{"compound": "perovskite YRuO3(100) slab", "system": "slab thickness = 5.8 Å", "method": "vdW-DF-C09", "largest spin moment on one atom [μB]": 0.018}
{"compound": "Ag2MnF6", "space_group": "C2/m", "method": "PBEsol+U", "largest spin moment on one atom [μB]": 3.128}
{"compound": "La3PuBr12", "space_group": "P-6", "method": "BEEF-vdW", "largest spin moment on one atom [μB]": 5.046}
{"compound": "MnBiS2Cl(010) slab", "space_group": "Pnma", "system": "slab thickness = 5.7 Å", "method": "DFT-PBEsol", "remark": "not the ground state", "largest spin moment on one atom [μB]": 4.184}